Within PBE0-D3(BJ)/SMD//B3LYP-D4, the aqueous cleavage of the Si-N bond of SiCl(OH)2-NHSiH3 (a cluster model of nitride with leftover Cl) by water (extra explicit H2O: 3, medium: pure water, mechanism: associative) (remark: this method missed its lab check) is found to have a ΔG of the product complex vs. separated reactants (25 °C) of -24.1 kJ/mol.

CH₃CH₂CH₂CH₂* dissociation to CH₃CH₂CH₂CH* + H* over the Ru/Si-terminated CsCl-type RuSi(110) slab was studied in harmonic transition-state theory on optB88-vdW//rev-vdW-DF2 (remark: the same calculation in rev-vdW-DF2 missed its lab check on barriers), where its log10 k_f(200 °C) in s⁻¹ equals 4.6, its log10 k_f(300 °C) in s⁻¹ equals 6.1, its log10 k_f(400 °C) in s⁻¹ equals 7.1 and its log10 of the site-normalized backward rate constant in s⁻¹ at unit coverages, 300 °C equals 9.6.

the gas-phase oxidative addition RhCl(CO) + SiH2Cl2 → RhH(SiHCl2)Cl(CO) was studied in ωB97X-D3(BJ), where its q_Hirshfeld(Rh) in the product equals 0.28 e.

Within RPBE//r2SCAN+rVV10, the ligand transfer F* + BCl3 → Cl* + BFCl2, which hands Cl to a top Ga atom (originally bonded to 3 F and 2 O; already with 1 Cl in place of as many F) on F-terminated β-Ga₂O₃(010) (11.6 F/nm²) (periodic surface cell, 1.37 nm² in area) (remark: not checked against measurements; the ligand ends on another atom; the surface is metastable, as it has a lower form) is found to have an energy of the separated products relative to the separated reactants of -0.73 eV.